{"compound": "VIr3Ga2", "space_group": "P4/mmm", "method": "DFT-r2SCAN", "slope of ln(magnetic moment) vs. ln(volume)": 3.73, "bulk modulus [GPa]": 253}
{"compound": "C13H9BrF3N", "space_group": "P21/m", "method": "r2SCAN+rVV10", "electron effective mass at 8° from the normal to the ab plane [m0]": 1.6, "electron effective mass along the b axis [m0]": 3.9, "electron mass 8° off the a-axis [m0]": 9.3}